Simulation summary

According to DFT (PBEsol), the band of the Ge-H stretch of GeH bonded to Ge and two Si (one mode per cell) at the reacting site before the step GeH3* → GeH* + H2(g) (at two bonded surface atoms (Ge-GeH3 and Ge-H)) on otherwise H-covered Si(110) (1.3 nm² cell) (remark: not checked against measurements; rough, from few k-points) has an in-plane IR intensity per cell (x + y) of 130 km/mol.

According to rev-vdW-DF2, the band of the Si-O stretch of OH bonded to Si (mixed with the motion of the slab's own bonds; the higher in wavenumber of 2 such; one mode per cell) at the reacting site after the step O-H* + Mo(NtBu)2(NMe2)2 → O-Mo(NtBu)2(NMe2)* + HNMe2 on hydroxylated α-cristobalite SiO2(101) (single silanols, 4.9 OH/nm²) (1.6 nm² supercell) (remark: not checked against measurements; the product may have lower forms) has an I_IR per cell (E ⊥ surface) of 61 km/mol.